DFT results

DFT-HSE06 gives the neutral In vacancy (next to 6 As) in ordered InP₀.₂₅As₀.₇₅ (R3̄m) (supercell size: 32 atoms) an electronic density of states near the Fermi level (within about 0.4 eV) of 0.451 states/eV per atom.